Formula, Space group, System, Method, Result
NiAs-type PdTe, -, "(10-10) face, slab thickness = 3.6 Å", DFT-LDA, work function 4.85 eV
InSb2O4Br, P4/mmm, "neutral H interstitial, 32-atom cell", vdW-DF3-opt2, theoretical widest gap near the Fermi level 1.161 eV; theoretical gap between filled and empty levels 0.000 eV
AgPd5Sc4, P4/mmm, -, DFT (PBEsol), volume 17.0 Å³/atom
BLa2PdPt6, R-3m, -, r2SCAN-L, density of states within about 0.4 eV of the Fermi level 0.537 states/eV per atom